Simulation summary

Q: What does ωB97M-V//r2SCAN+rVV10 give for the reaction O-[C3H9Si]* + Si2Cl6 → O-Si(SiCl3)Cl2* + [C3H9Si]Cl at a full inhibitor layer of (dimethylamino)trimethylsilane (bound by SiMe3(NMe2) + H* → SiC3H9* + C2H7N; 2.8 per nm²) on amorphous SiO2 with 4.1 OH per nm² (1.45 nm² cell) (remark: not checked against measurements; an unconfirmed saddle; one patch of a glass that a learned potential made; the slab has a lower form)?
A: The apparent barrier (transition state vs. separated reactants) is 1.36 eV and the activation energy E_a referenced to the adsorbed state is 1.96 eV.